Computed values

Na$_2$Zn$_2$AlAs$_3$ (space group #186) / PBE / magnetic moment per atom: 0.0 μ_B/atom
ScZrTc (space group #107) / r²SCAN+rVV10 (remark: the magnetic order is undecided) / magnetic moment per atom: 0.1 μ_B/atom
Sr$_2$Mg$_2$AuP$_3$ (space group #194) / r²SCAN / magnetic moment per atom: 0.0 μ_B/atom
antiperovskite Sr3PbO (space group Pm-3m) / r²SCAN / magnetic moment per atom: 0.0 μ_B/atom
VO (vanadium(II) oxide) (space group #194) / r²SCAN / magnetic moment per atom: 0.0 μ_B/atom
Ti2PtH2 (space group I4/mmm) / r²SCAN (remark: the magnetic order is undecided) / magnetic moment per atom: 0.2 μ_B/atom
RbHgScSe$_3$ (space group #63) / r²SCAN / magnetic moment per atom: 0.0 μ_B/atom
Sc2GeTe (space group R-3m) / r²SCAN+rVV10 / magnetic moment per atom: 0.0 μ_B/atom
YAgSe$_2$ (space group #19) / r²SCAN / magnetic moment per atom: 0.0 μ_B/atom
SrMg$_2$Zn$_2$ (space group #139) / PBEsol / magnetic moment per atom: 0.0 μ_B/atom
TlCrSnS4 (space group Pm) / r²SCAN+rVV10 / magnetic moment per atom: 0.0 μ_B/atom
Zr$_2$RuPt (space group #225) / r²SCAN / magnetic moment per atom: 0.0 μ_B/atom
Cs6Tl4Ca5Br20 (space group P1) / r²SCAN+rVV10 / magnetic moment per atom: 0.0 μ_B/atom
BaHgO$_2$ (space group #166) / HSE06 / magnetic moment per atom: 0.0 μ_B/atom
HfO(ClO$_2$)$_2$ (space group #12) / r²SCAN / magnetic moment per atom: 0.0 μ_B/atom
La$_3$Th (space group #221) / r²SCAN / magnetic moment per atom: 0.0 μ_B/atom